First-principles data

1. STeTi [P-3m1], -4.5% biaxial strain in the (0001) plane: r²SCAN+rVV10 density of states within about 0.2 eV of the Fermi level 0.469 states/eV per atom, energy relative to the unstrained cell 40.73 meV/atom, mean in-plane stress, positive in tension -6.582 GPa
2. Al4TaZr [F-43m]: HSE06 hybrid DFT density of states within about 0.2 eV of the Fermi level 0.399 states/eV per atom
3. InTaTi2 [P4/mmm]: OFR2 density of states within about 0.2 eV of the Fermi level 0.944 states/eV per atom, mean Fermi velocity 3.314 10⁵ m/s
4. In2Ni2SbSn [P-4m2], on the lattice of Au2In2SnSb: DFT (PBEsol) density of states within about 0.2 eV of the Fermi level 0.585 states/eV per atom, Drude plasma energy (mean over directions) 4.123 eV, Drude plasma energy (in the basal plane) 4.338 eV, Drude plasma energy (along c) 3.656 eV, resistivity times mean free path, ρλ (mean over directions) 17.28 10⁻¹⁶ Ω m², resistivity times mean free path, ρλ (in the basal plane) 15.76 10⁻¹⁶ Ω m²